the reactant complex of the gas-phase protolysis TaCl2F3 + HCl → TaCl3F2 + HF, singlet by PBE0-D3(BJ)//ωB97X-D3(BJ) (remark: not checked against measurements) → enthalpy change from the free reactants at 298 K -18.5 kJ mol⁻¹